Computed values

formula  space group  functional  result
monoclinic AgBi2F8  C2/m  DFT-HSE06  magnitude of the largest Ag magnetic moment within atomic spheres 0.62 Bohr magnetons; magnitude of the largest F magnetic moment within atomic spheres 0.10 Bohr magnetons
orthorhombic TlMo2O2Cl7  Pmmn  DFT-HSE06  magnitude of the largest Mo magnetic moment within atomic spheres 0.38 Bohr magnetons